First-principles data

We ran PBE0-D3(BJ)/SMD//B3LYP-D4 on the aqueous cleavage of the Sn-O bond of Sn(OH)3-OSn(OH)3 (a cluster model of SnO2) by acid hydrolysis with H3O⁺ (no further explicit waters, etchant at 1 mol/L, hydrolysis) (remark: this method missed its lab check; includes the metal's uptake of water; the metal may hold too few waters; with so few waters the separated reactants lie too high, so the etchant seems too reactive; forms with a further bridge, which can be much lower, were left out) and found that its Gibbs free energy of association of the separated reactants into the reactant complex at 25 °C is -60.7 kJ/mol, its Gibbs energy of the transition state relative to the separated reactants (Sn-O breaks and H transfer, 25 °C) is -16.1 kJ/mol and its ΔG$_{PC}$ relative to isolated reactants (T = 25 °C) is -26.1 kJ/mol. We ran PBEsol on HSE06 geometries on S on O's site in monoclinic HfO2 in P21/c (charge +1, spin 1/2, on the O site with 3 Hf at a mean 2.08 Å, about C1 symmetry, nucleus: O with 4 Hf at 2.16 to 2.28 Å, 2.82 Å from the atom with the most spin) (remark: this charge is never the stable one) and found that its ¹⁷O isotropic hyperfine coupling constant is -14.6 MHz, its anisotropic ¹⁷O hyperfine coupling constant b (A∥ = a + 2b) is -8.57 MHz, its e²qQ/h for ¹⁷O is -0.64 MHz and its site spin magnetisation (Voronoi-cell integration) is 0.058 electrons. When the reaction O-H* + MoO2Cl2 → O-MoO2Cl* + HCl at a full inhibitor layer of trimethoxy(propyl)silane (bound by Si(nPr)(OMe)3 + H* → SiC5H13O2* + CH4O; 2.0 per nm²) on OH-terminated amorphous TiO$_2$ (4.1 OH nm⁻²) (1.46 nm² cell) is calculated with ωB97M-V//r2SCAN+rVV10 (remark: not checked against measurements; one patch of a glass that a learned potential made), the ΔE$_r$ for non-interacting reactants going to non-interacting products is -0.29 eV. When the intermediate in the aqueous oxidation of the Si-Si bond of SiH(OH)2-SiH3 (a cluster model of silicon) by H2O2 (3 further explicit waters, etchant at 1 mol/L, multistep oxidation; at this point: adduct) is calculated with B3LYP-D4/C-PCM, the distance between the central Si and the leaving Si is 2.359 angstrom. We ran collision-limit rate theory on r2SCAN-D4//ωB97X-D3(BJ) on the gas-phase ligand-exchange reaction TiCl$_4$ + AlI$_3$ → TiCl$_3$I + AlClI$_2$ (remark: not checked against measurements; no saddle was found, and the real rate may be far lower) and found that its log10 k$_∞$ at 100 °C (upper limit, k$_∞$ in cm³ molecule⁻¹ s⁻¹) is -9.7, its log10 k$_∞$ at 200 °C (upper limit, k$_∞$ in cm³ molecule⁻¹ s⁻¹) is -9.7, its log10 k$_∞$ at 300 °C (upper limit, k$_∞$ in cm³ molecule⁻¹ s⁻¹) is -9.6 and its log10 k$_∞$ at 400 °C (upper limit, k$_∞$ in cm³ molecule⁻¹ s⁻¹) is -9.6. When gaseous IrF4 (name: iridium tetrafluoride) is calculated with ωB97M-V without VV10//ωB97X-D3(BJ) (remark: not checked against measurements), the rotationally averaged electronic polarisability in the static limit is 6.23 Å^3. We ran rev-vdW-DF2//r2SCAN+rVV10 on the reaction O-SiMe3* + O → O-SiMe2(CH2)* + OH (hydrogen abstraction by a radical; following O-H* + SiMe3(NMe2) → O-SiMe3* + HNMe2; the grafted Si is bonded to one O of the surface) on α-cristobalite SiO$_2$(101) terminated by 4.9 non-geminal single silanol groups per nm² (1.63 nm² cell) (remark: not checked against measurements) and found that its energy of adsorption before reaction, with negative values for bound states is -0.11 eV, its energy change on going from the separated reactants to the separated products is -0.14 eV and its energy of the separated products relative to the separated reactants, at the best site found is -0.22 eV. When interstitial C solute at the symmetric tilt grain boundary of C11b WSi$_2$ with boundary plane (114) and tilt axis [1$\bar{1}$0] (one solute atom per 0.82 nm²) is calculated with PBEsol (remark: not checked against measurements), the segregation energy at the most stable site, relative to an interstitial site in bulk WSi$_2$ (negative = favourable) is -2.81 eV. When polar orthorhombic HfO$_2$ (space group Pca2_1) with 3.12% of the cations replaced by Al and 3.12% by V (stress-free, one quasi-random Hf30AlVO64 cell, single domain, axis 1 the long one and 3 along the polarization as counted from fluorite) is calculated with r2SCAN+rVV10, the clamped-ion contribution to the piezoelectric constant e33 is 0.60 C/m2, the ion-relaxation contribution to e33 is -2.20 C/m2 and the unrelaxed-ion elastic constant C33 is 459 GPa. When the aqueous cleavage of the Si-Si bond of SiH(OSiH3)(SiH3)-SiH3 (a cluster model of silicon's native oxide) by F⁻ (3 further explicit waters, etchant at 1 mol/L, associative path) is calculated with r2SCAN-D4/SMD//B3LYP-D4 (remark: this method missed its lab check; the change with temperature is unreliable; B3LYP-D4 and ωB97M-V disagree, so the saddle may be misplaced), the common logarithm of the transition-state theory (TST) rate per bond per second in 1 molar etchant at 80 °C is 1.1. We ran HSE06 on Ta on W's site beside O on Se's site in free-standing monolayer 2H-WSe2 (remark: not checked against measurements) and found that its formation energy when neutral (from bcc Ta, O2 gas, bcc W and solid Se) is -2.38 eV. When a hydroxyl's H at interstitial H (charge -1; with two electrons trapped on metals) in amorphous multicomponent oxide with In, Ga and Zn cations in a mole ratio of 3:2:1 is calculated with r²SCAN (remark: such values missed their lab check, which had only other elements; a learned potential made the glass; some sites may ionize in a larger cell; some sites include a lasting rearrangement of the glass; most sites are probably less stable than at charge +1), the absolute ²H quadrupole coupling constant C_Q, averaged over 8 sites is 0.239 MHz, the minimum magnitude of the ²H quadrupolar coupling constant C_Q over 8 sites is 0.139 MHz, the max abs(C_Q) for ²H over 8 sites is 0.278 MHz and the ²H C_Q magnitude std. dev. (1σ, 8 sites) is 0.049 MHz. When the reaction Sc(HCOO)3* → Sc vacancy + Sc(HCOO)3(g) at a top Sc atom (originally bonded to 5 F) on ScF$_3$(100) surface at its five-coordinated site (1.62 nm² cell) is calculated with r2SCAN+rVV10 (remark: not checked against measurements; a state may be metastable; the vacancy's form may be peculiar to r2SCAN+rVV10), the etch product desorption energy is 5.85 eV. When dissociation of adsorbed NH$_3$ into NH$_2$* and H* on Si-terminated C54 TiSi$_2$(111) is calculated with optB88-vdW//rev-vdW-DF2 (remark: not checked against measurements), the reaction energy E$_{rxn}$, non-interacting separate adsorbates is -0.34 eV. When gaseous SiMe3(OtBu)⁺ (doublet, cation of: (tert-butoxy)trimethylsilane) is calculated with ωB97X-D3(BJ), the highest Hirshfeld spin density on any one methyl ligand is 0.63 and the Hirshfeld spin population on the tert-butoxide ligand is 0.14. We ran r2SCAN+rVV10 on r2SCAN geometries on interstitially incorporated Rh in amorphous Al$_2$O$_3$ (charge +1, mean over cells) (remark: not checked against measurements; a learned potential made the glass; a lower path may be missing) and found that its E$_m$ (10 Å, from lowest-energy site) is 2.85 eV. When lanthanum-doped wurtzite Al$_{0.75}$Sc$_{0.25}$N (8.33% of cation sites) (stress-free, one quasi-random Al32Sc12La4N48 cell, single domain) is calculated with LDA (remark: the same calculation in r2SCAN+rVV10 missed its lab check), the d33 is 20.2 pm/V, the d31 is -7.7 pm/V, the d15 is -5.9 pm/V and the effective piezoelectric coefficient d33,f of a clamped film along c is 11.49 pm/V. When Au_4/graphene (lowest form found, unreacted with the surface) is calculated with PBEsol (remark: the same calculation in r2SCAN+rVV10 missed its lab check; a cluster changed between flat and heaped in this method), the E$_b$ = [n E$_{adatom}$/slab − E$_{cluster}$/slab − (n − 1) E$_{slab}$]/n is 1.61 eV, the energy cost of splitting off one atom as an isolated adatom is 2.45 eV, the E$_{form}$ per atom (vs. bulk metal) is 1.72 eV, the average binding energy per atom of the supported cluster, free-atom reference (positive = bound) is 2.02 eV and the fragmentation energy, N → 2 + 2 atoms, both fragments adsorbed is 1.09 eV. When Re on Ta's site at the coherent twin boundary on (112) in tantalum in #229 (after sliding sideways from the ideal structure) is calculated with RPBE on r2SCAN geometries (remark: not checked against measurements), the segregation energy at the site closest to the fault plane (negative = bound) is 0.305 eV and the segregation energy at the lowest-energy site near the fault (negative = bound) is 0.060 eV. We ran transition-state theory on optB88-vdW//r2SCAN+rVV10 on the reaction HfCl4 → HfCl3* + Cl* at a full inhibitor layer of (dimethylamino)dimethyl(octyl)silane (bound by SiMe2(nOct)(NMe2) → SiC12H28N* + ½ H2; 1.3 per nm²) on bare Cu(111) surface (1.48 nm² cell, gas at 10 Pa) (remark: not checked against measurements; from a constrained structure, not a true saddle; the inhibitors move aside, over an unknown barrier; the product can fall back, so it assumes a further step that takes 1 s; the top may be a constrained point on the way into the layer; with estimated vibrations) and found that its log10(r$_{net}$ / s⁻¹) per site at 150 °C, competing reactions neglected is -6.6, its log10(r$_{net}$ / s⁻¹) per site at 250 °C, competing reactions neglected is -7.6 and its log10(r$_{net}$ / s⁻¹) per site at 350 °C, competing reactions neglected is -8.3. We ran r2SCAN with HSE06 band edges on N incorporated on the O sublattice in corundum-type gallium(III) oxide (remark: the host's gap may be too narrow; this method missed its lab check) and found that its (0/-1) thermodynamic transition level above the valence band edge is 2.32 eV and its (0/-1) thermodynamic transition level below the conduction band edge is 2.32 eV. In the lab, Ga2O3 (β, C2/m) shows a defect level above the valence band of 0.165 eV (film, for N, acceptor). We ran r2SCAN on r2SCAN+rVV10 geometries on a surface Ru atom (bonded to H, 6 Al and 4 Ru; level with the adsorbate-free surface's top heavy atom; one of 2 alike) beside intact adsorbed ZrCp(NMe2)3 on bare RuAl(110) (coverage 1.00 per nm²) and found that its ground-state Bader charge of Ru is -1.76 e and its Q$_{Bader}$ of Ru (final state, incl. core-hole charge) is -1.59 e. We ran r2SCAN with HSE06 band edges + a polaron self-interaction correction on interstitial F in wurtzite ZnO in P63mc (in the growth that favours it most, with chemical potentials relative to the elements of -2.81 eV for F) (remark: a lower state may be missing; not checked against measurements) and found that its formation energy in the 0 charge state with the Fermi level at the valence band maximum is 2.99 eV. We ran ωB97M-V//ωB97X-D3(BJ) on the gas-phase dissociation Sn(GeH3)Cl3⁺ → Sn(GeH3)Cl2⁺ + Cl (remark: not checked against measurements) and found that its ΔE$_{diss}$(0 K) is 1.40 eV.